HSE06 gives beta-hafnium nitride bromide (R$\bar{3}$m) a calculated band gap E$_{g}$ of 2.87 eV. r2SCAN gives A-site-ordered BaNdMn$_{2}$O$_{6}$ a heat of formation of -2.78 eV atom⁻¹. r2SCAN predicts that B3 Mo3 Ni1 (Cmcm) has a heat of formation of -0.51 eV atom⁻¹. r2SCAN predicts that As2 Cl1 O4 Yb1 (P2$_{1}$/c) has a ρ of 6.01 g/cc, an E$_{compound}$ − E$_{competing}$ phases of -8 meV/atom, a cohesion energy of 4.51 eV atom⁻¹ and an electronic density of states at the Fermi level N(E$_{F}$) of 0.24 per eV per atom. r2SCAN predicts that Ge1 Mn1 Zn1 (P$\bar{6}$2m) has an atomic volume of 16.1 Å³/atom. r2SCAN+rVV10 predicts that K3 O8 P2 Sc1 (P$\bar{3}$) has a shear modulus G of 38 GPa and an elastic modulus of 95 GPa. r2SCAN+D4 predicts that Al1 Br6 I1 Pt2 (P$\bar{1}$) has an atomic volume of 33.1 Å³/atom. r2SCAN+rVV10 predicts that Bi3 Rb1 Te6 Tl2 (P$\bar{3}$m1) has a net magnetization of 0.00 Bohr magnetons per atom.